[PET-MAD (a learned potential)] Σ5(310) grain boundary in Mo with substitutional Cl at the loose site: segregation energy per defect = -2.66 eV, grain boundary excess energy = -1.07 J m⁻², excess volume per unit area = 1.06 Å
[r²SCAN (VASP, on a learned potential's structure, coarse mesh)] (101̄3) grain boundary in ruthenium with carbon occupying interstitial position 1: segregation energy per defect = -1.12 eV
[r²SCAN (our DFT code, relaxing)] Σ5(310) grain boundary in Cu with S at interstitial site 1 (2-fold supercell): segregation energy per defect = -0.739 eV, grain boundary excess energy = 0.683 J m⁻², excess volume per unit area = 0.593 Å, specific grain boundary resistance = 0.4543 fΩ m²
[PET-MAD (a learned potential, grain ang: 20, relaxed ang: 14)] (101̄1) grain boundary in ruthenium with boron occupying interstitial position 1: segregation energy per defect = -1.12 eV, grain boundary excess energy = -0.967 J m⁻², excess volume per unit area = 0.501 Å